Simulation summary

* reduced-density amorphous InGaZnO₄ (ρ = 5.53 g cm⁻³), In atom (with a share of the trapped electrons; neighbours O at 2.07 and 2.21 Å; nearest metal Ga at 2.78 Å; 3.59 Å from the defect) at interstitial H (charge -1; as a hydroxyl; nearest metals In at 2.6 Å, Ga at 2.6 Å, Ga at 3.1 Å, In at 3.3 Å and Ga at 3.4 Å): r2SCAN (remark: a learned potential made the glass; metals trap two of the electrons, and in HSE06 such forms are almost never as stable as charge +1) additional s electron count in the atom's sphere compared with its defect-free value 0.29
* Ga₂O₃ in the amorphous state, O atom (of a hydroxyl; neighbours Ga at 1.95 Å (which has 5 O), Ga at 1.96 Å (5 O); H at 0.975 Å; 0.98 Å from the defect) at interstitial H (charge +1; as a hydroxyl; nearest metals Ga at 2.3 Å, Ga at 2.4 Å, Ga at 2.5 Å, Ga at 2.7 Å and Ga at 3.1 Å): r2SCAN (remark: such values missed their lab check; a learned potential made the glass) ¹⁷O quadrupole coupling constant (C_Q) -5.70 MHz, EFG asymmetry parameter η 0.79
* sublimation 1/2 Ga2(OtBu)6(s) → GaC12H27O3(g), molecular crystal, space group P-1, 1 formula unit per primitive cell, hypothetical packing copied from the In analogue, an ordered model of a disordered crystal: PBE0-D4//rev-vdW-DF2 (remark: the same calculation in rev-vdW-DF2 missed its lab check on differences between like compounds) electronic sublimation energy (no vibrational corrections) 161.6 kJ/mol, enthalpy change on sublimation at 298 K 156.9 kJ/mol
* amorphous WO3 with 4.1 OH per nm² (a model of tungsten's native oxide), reaction Ru(dmbd)(CO)3 → C9H9O3Ru* + H* (by C-H scission; Ru(dmbd)(CO)3 = tricarbonyl(2,3-dimethylbutadiene)ruthenium), 1.46 nm² cell: r2SCAN+rVV10 (remark: one patch of a glass that a learned potential made) Bader net atomic charge of the reacting O at the saddle point -1.18 e, Bader net atomic charge of the reacting W at the saddle point 2.85 e, Bader net atomic charge of the reacting C at the saddle point -0.64 e, Bader net atomic charge of the reacting H at the saddle point 0.42 e